| crystal | symmetry | case | functional | largest shift of a host atom [Å] |
|---|---|---|---|---|
| BaRhPd2Ga4 | R-3m | neutral Ba self-interstitial, 32 atoms per supercell | r2SCAN | 0.539 |
| MgHfTi2O7 | C2 | neutral Li at an interstitial site, 33 atoms per supercell | HSE06 | 1.202 |